Simulation summary

Compound	Symmetry	Method	Remark	Energy of mixing ΔE_mix (reference states: CaSbN and SrSbN, both in space group P21/m) [meV/atom]
ordered Sr0.25Ca0.75SbN	Cm, No. 8	optB86b-vdW	doubtful: it includes the strain energy of another functional's geometry	10.27
SrCaSb2N2	Pm	HSE06	-	22.15